{"formula": "gaseous YCl2(SMe)", "case": "name: dichloro(methanethiolato)yttrium", "xc": "binary-encounter-Bethe (BEB) theory on G0W0 levels//ωB97X-D3(BJ)", "remark": "not checked against measurements", "peak total electron-impact ionization cross section [Å²]": 18.6, "electron energy at the peak of the ionization cross section [eV]": 66}
{"formula": "unmodified TiN (100) surface", "case": "ordered monolayer of the carboxylic acid C12H22O2 (R-COOH → RCOO* + ½ H2, R = undec-10-enyl), molecules packed at 3.74 per nm², 1 to a cell", "xc": "optB88-vdW on rev-vdW-DF2 geometries", "remark": "this kind of calculation missed its lab check; such changes were mostly too negative; noisy by about 0.05 eV", "change in work function on coating [eV]": 0.47}
{"formula": "HfO2", "sg": "Pca21", "case": "Si on Hf's site next to Ti on Hf's site, in its lowest form at each charge", "xc": "DD-r2SCAN", "remark": "not checked against measurements", "relaxation volume (charge 0) [Å³]": -5.5, "slope of the formation energy with tensile biaxial strain in the (001) plane (charge 0) [meV/%]": -2, "slope of the formation energy with tensile strain under uniaxial stress along [100] (charge 0) [meV/%]": -104}
{"formula": "dehydrated amorphous SiO2 with strained, exposed Si sites and 1.4 free OH/nm²", "case": "C atom (bonded to H, 2 C and Hf; one of 10 alike) of intact adsorbed HfCp2Me2, coverage = 0.69/nm2", "xc": "PBEsol ΔSCF on r2SCAN+rVV10 geometries", "remark": "its lab check passed, but had no case like this; one small patch, and a learned potential made the glass; the surface is metastable, as it has a lower form; partly dissociated, with a bond stretched by over 18%; at best metastable, as a reacted form is lower", "core-level C 1s binding energy (from the vacuum level of the adsorbate-free surface, calibrated to one measured line) [eV]": 291.50}
{"formula": "Al(C2H5)3* + NiCl2* -> Al(C2H5)3Cl* + NiCl* on Al-terminated NiAl (100)", "xc": "harmonic transition-state theory on rev-vdW-DF2", "remark": "this method missed its lab check on barriers; close to its periodic image, so may depend on the cell's size; the barrier may be far too high, as the path may not begin at the reactant's lowest pose; only an estimate, as no saddle converged", "log10 of the forward rate constant in s⁻¹ (200 °C, per site at unit coverages)": 7.7, "log10 of the forward rate constant in s⁻¹ (300 °C, per site at unit coverages)": 8.5, "log10 of the forward rate constant in s⁻¹ (400 °C, per site at unit coverages)": 9.1, "log10 of the backward rate constant in s⁻¹ (300 °C, per site at unit coverages)": 8.0}
{"formula": "gaseous CFClBr", "case": "name: bromochlorofluoromethyl radical", "xc": "binary-encounter-Bethe (BEB) theory on G0W0 levels//ωB97X-D3(BJ)", "remark": "not checked against measurements", "total electron-impact ionization cross section at 10 eV [Å²]": 0.0488, "total electron-impact ionization cross section at 12 eV [Å²]": 0.257, "total electron-impact ionization cross section at 15 eV [Å²]": 1.37, "total electron-impact ionization cross section at 20 eV [Å²]": 3.50, "total electron-impact ionization cross section at 30 eV [Å²]": 6.64, "total electron-impact ionization cross section at 50 eV [Å²]": 9.34}
{"formula": "amorphous oxide of In and Zn in the atomic ratio 1:2", "case": "Zn atom (bonded to 4 O at 1.95 to 2.06 Å), quenched sample no. 7, free of defects", "xc": "LAK on r2SCAN geometries", "remark": "such values missed their lab check; a learned potential made the glass", "quadrupole coupling C_Q of ⁶⁷Zn [MHz]": 18.2}
{"formula": "all-amorphous SiO2-on-InGaZnO4 stack", "case": "Zn atom (bonded to 4 O at 1.92 to 2.21 Å; 2.6 Å from the defect's centre; 6.2 Å into the amorphous InGaZnO4 from the interface) at an O vacancy with added F (charge +1; 6.4 Å into the amorphous InGaZnO4 from the interface) in a stack", "xc": "HSE06 ΔSCF", "remark": "atoms' shifts narrowly missed their lab check; one small model of the interface", "core-level Zn 2p binding-energy shift (relative to the same atom without the defect) [eV]": 0.67}